Calculated properties

Calculations on a Cl atom (bonded to Si; Cl-Si 2.04 Å; one of 2 alike) of intact adsorbed Si2Cl6 on bare, unpassivated (-111) surface of the monoclinic polymorph of ZrO2 (coverage 0.75 × 10¹⁴ cm⁻²) with HSE06 ΔSCF on r²SCAN+rVV10 geometries (remark: not checked against measurements; at best metastable, as a reacted form is lower) yield a chemical shift ΔE_b of the chlorine 2p3/2 binding energy relative to chlorine bonded to silicon in Si2Cl6 vapour of -1.64 eV. Calculations on the band of the antisymmetric deformation of CH3 bonded to C (4 modes per cell) at the reacting site after the step O-H* + Hf(MeCp)2Me(OMe) → O-Hf(MeCp)2Me* + MeOH on α-cristobalite SiO2(101) surface with 4.9 single silanol groups per nm² (1.6 nm² supercell) with r²SCAN+rVV10 (remark: not checked against measurements; the product may have lower forms) yield an integrated IR absorption intensity per cell, polarised along the surface normal of 14 km/mol. With ωB97M-V//r²SCAN+rVV10, we obtain for the reaction Cu(N2H4)2* + Cl* → Cu vacancy + CuCl(N2H4)2(g) at a top Cu atom (originally bonded to 3 Cl) on CuCl (110) (surface unit cell of 1.60 nm²) (remark: not checked against measurements; the whole slab distorted, so it may not be the real surface) an energy change on desorption of the etch product of 2.44 eV. Calculations on one CH4 molecule in non-crystalline As2Se3 with rev-vdW-DF2 on r²SCAN+rVV10 geometries (remark: not checked against measurements; a learned potential made the glass) yield a solution energy at the most stable site (relative to the free gas, negative if bound, median of 5 cells) of -0.10 eV. Calculations on the third transition state in the aqueous cleavage of the Si-O bond of Si(OH)3-OGe(OH)3 (a cluster model of SiGe's oxide) by HF2⁻ with NH4⁺ (3 further explicit waters, etchant at 1 mol/L, its parts already together, associative path; at this point: Si-O breaks) with ωB97M-V/SMD//B3LYP-D4 yield a Wiberg bond index of the Si–O bond to the leaving group of 0.23, an intrinsic atomic orbital (IAO) charge on the Si center of 1.94 e and an IAO atomic charge on the departing O atom of -0.83 e. Calculations on a Ga atom (neighbours O at 1.81, 1.84 and 1.87 Å; H at 1.60 Å; nearest metal Ga at 3.04 Å; 1.6 Å from the defect) at an O vacancy holding two H (charge +2; as one H on metal and a hydroxyl; the missing O was bonded to 3 Ga; nearest metals Ga at 1.8 Å, Ga at 1.9 Å, Ga at 2.3 Å, Ga at 3.0 Å and Ga at 3.7 Å) in amorphous Ga2O3 (a-Ga2O3) with r²SCAN (remark: such values missed their lab check; a learned potential made the glass) yield a NQCC C_Q for Ga-71 of -14.4 MHz and an asymmetry parameter of the nuclear quadrupole interaction of 0.34. Calculations on the reaction TiCl4 → TiCl3* + Cl* (dissociative adsorption) on bare Ir(111) (1.02 nm² cell) with RPBE//r²SCAN+rVV10 (remark: r2SCAN+rVV10 missed its lab check on barriers; a lower path may exist) yield an activation barrier relative to the adsorbed state of 0.34 eV, a TS energy vs. separated reactants of 0.31 eV and a reverse activation energy of 0.14 eV. With binary-encounter-Bethe (BEB) theory on Hartree-Fock orbitals with an ωB97M-V threshold, we obtain for gaseous SeH(NiPr2) (name: (diisopropylamido)hydridoselenium) (remark: not checked against measurements) a total electron-impact ionization cross section at 10 eV of 0.509 Å², a total electron-impact ionization cross section at 12 eV of 1.30 Å², a total electron-impact ionization cross section at 15 eV of 3.27 Å², a total electron-impact ionization cross section at 20 eV of 8.19 Å², a total electron-impact ionization cross section at 30 eV of 15.4 Å² and a total electron-impact ionization cross section at 50 eV of 21.4 Å². Calculations on a substitutional Ru impurity at the Ti site (Ru_Ti) in rutile titanium dioxide (net magnetization 3 μB (q = +1), 2 μB (q = 0), metastable geometry for q = +1) with HSE06 + one-dimensional multiphonon theory (remark: depends on the cell's size; the host also self-traps holes; other routes probably dominate; such values missed their lab check badly, and real capture can be far faster) yield a hole-capture cross section of the 0 charge state at room temperature, direct multiphonon process of 1.2e-20 cm², a hole-capture cross section of the 0 charge state at 150 K, direct multiphonon process of 8.2e-21 cm², a hole-capture cross section of the 0 charge state at 450 K, direct multiphonon process of 1.9e-20 cm², a C_p (300 K, direct multiphonon capture, defect charge q = 0 before capture) of 8.5e-14 cm³/s and a local Arrhenius activation energy of the cross-section for capturing a hole at charge 0, near 300 K of 0.03 eV. Calculations on the Hf-O pair (Hf_Al–O_N) in aluminum nitride (Cs-symmetric defect, net charge 0) with PBEsol at r²SCAN's lattice yield an average O–Al bond length over 2 bonds to the defect O of 1.796 Å. Calculations on Ni(CH2CHCH)Cp adsorbed on Al-terminated Ni2Al3(10-11) with r²SCAN+rVV10//rev-vdW-DF2 (remark: the same calculation in rev-vdW-DF2 missed its lab check; some starts fell apart, so it may be short-lived) yield a formation energy relative to Ni(s), CH4(g) and H2(g) of 7.81 eV. Calculations on the F-Si pair (F_O–Si_Y) in bixbyite yttrium oxide (charge 0, on the Y site with 6 O at 2.25 to 2.33 Å, atom: O with 1 Si at 1.71 Å and 3 Y at 2.42 to 2.52 Å, 1.7 Å from the defect) with r²SCAN ΔSCF (remark: such values missed their lab check) yield an O 1s binding energy shift with respect to the pristine bulk of 0.88 eV, an initial-state component of the oxygen 1s XPS chemical shift, referenced to the defect-free host of 0.79 eV and a final-state contribution to the O 1s core-level shift relative to the perfect crystal of 0.09 eV.